Crystal & Space group & Method & Result \\
\hline
Sr$_2$Zn$_2$Bi$_3$ & Cmcm, #63 & r2SCAN+rVV10 & ρλ along the worst axis 294 ×10⁻¹⁶ Ω m² \\
Au$_7$As & Fm$\bar{3}$m, #225 & DFT (r2SCAN) & D(E$_F$) 0.29 per eV per atom \\
Bi$_2$FeO$_6$ & P4$_2$/mnm, #136 & r2SCAN+U & log-log slope of magnetic moment versus volume 0.14; bulk modulus 154 GPa \\
NiCr3S6 & R-3 & DFT (r2SCAN) & S quadrupolar coupling constant C$_Q$ (absolute value) 6.19 MHz; S NQR frequency ν$_{NQR}$ (highest line) 3.13 MHz \\
VCrGaN & P$\bar{3}$m1, #164 & DFT (r2SCAN) & bulk modulus B$_0$ 149 GPa \\
WMnRh$_6$ & P4/mmm, #123 & DFT (r2SCAN) & calculated band gap 0.00 eV \\
Na$_2$IrCuH$_6$ & P$\bar{3}$m1, #164 & DFT (r2SCAN) & n(Ir 5d) per atom summed over filled states 8.2; barycentre of the filled part of the Ir 5d band referenced to the valence band edge E$_v$ -3.25 eV; n(Cu 3d) per atom summed over filled states 9.8; barycentre of the filled part of the Cu 3d band referenced to the valence band edge E$_v$ -1.39 eV; n(H 1s) per atom summed over filled states 1.3; barycentre of the filled part of the H 1s band referenced to the valence band edge E$_v$ -4.62 eV \\
K$_3$Y$_2$AcSe$_6$ & C2/m, #12 & r2SCAN+rVV10 & V$_{zz}$(Y) 0.98 ×10²¹ V/m²; asymmetry parameter η of the Y EFG tensor 0.02; V$_{zz}$(Ac) 13.4 ×10²¹ V/m²; asymmetry parameter η of the Ac EFG tensor 0.01 \\
Zr6InSn & P-6m2 & DFT (r2SCAN) & ⟨q$_{Bader}$⟩(Zr) 0.49 e; ⟨q$_{Bader}$⟩(In) -1.32 e; ⟨q$_{Bader}$⟩(Sn) -1.62 e \\
Mg$_4$Pd$_3$Au$_2$ & C2/m, #12 & DFT (r2SCAN) & stiffness coefficient c$_{11}$ 151 GPa; stiffness coefficient c$_{12}$ 93.6 GPa; stiffness coefficient c$_{13}$ 70.5 GPa; stiffness coefficient c$_{22}$ 148 GPa; stiffness coefficient c$_{23}$ 80.7 GPa; stiffness coefficient c$_{33}$ 174 GPa \\
CaRhB & P4/nmm, #129 & r2SCAN+rVV10 & reflectivity at 450 nm 28 %; reflectivity at 550 nm 48 %; reflectivity at 633 nm 53 %; reflectivity at 650 nm 53 % \\
Ca$_{2}$O$_{6}$RuSc & P2$_{1}$/c, No. 14 & DFT (r2SCAN) & mean Ca Bader volume 11.5 Å³; mean Sc Bader volume 8.1 Å³; mean Ru Bader volume 9.7 Å³; mean O Bader volume 12.9 Å³ \\